Computed values

hexagonal Y3Ge5 (space group P-62c) by r²SCAN => magnetic moment per atom 0.0 μB/atom